DFT results

With DFT-HSE06, we obtain for Sn3Mg4Ca4Ge in I4mm, #107 a K0 of 43 GPa.

Calculations on TlLaS2 in R3m, #160 with DFT-PBEsol yield a K0 of 42 GPa.

Calculations on PdSrSi3 in I4mm, #107 with PET-OMAD-S (machine-learned potential) yield a K0 of 90 GPa.

Calculations on Cu8Ni in I4/mmm, #139 with DFT-PBEsol yield a K0 of 176 GPa.